First-principles data

At the r2SCAN level, VCrInC (space group No. 164) shows a density of states at the Fermi level of 0.29 per eV per atom.
At the r2SCAN level, LaPdAuSn (space group P-3m1) shows a 5d orbital population per La atom (occupied states) of 2.1, a centroid of the occupied La 5d PDOS (E_F = 0) of -2.65 eV, a 4f orbital population per La atom (occupied states) of 0.2, a centroid of the occupied La 4f PDOS (E_F = 0) of -2.28 eV, a 4d orbital population per Pd atom (occupied states) of 9.3 and a centroid of the occupied Pd 4d PDOS (E_F = 0) of -3.11 eV.
According to r2SCAN, U2Pt2In (space group No. 127) has a 5s orbital population per In atom (occupied states) of 1.1, a centroid of the occupied In 5s PDOS (E_F = 0) of -5.65 eV, a 5p orbital population per In atom (occupied states) of 1.9 and a centroid of the occupied In 5p PDOS (E_F = 0) of -2.48 eV.
At the r2SCAN level, BaCa2Zn2Ga2 (space group No. 166) shows an elastic stiffness C11 of 80.9 GPa, an elastic stiffness C12 of 20.3 GPa, an elastic stiffness C13 of 22.7 GPa, an elastic stiffness C33 of 35.3 GPa, an elastic stiffness C44 of 22.5 GPa and an elastic stiffness C14 of 3.2 GPa.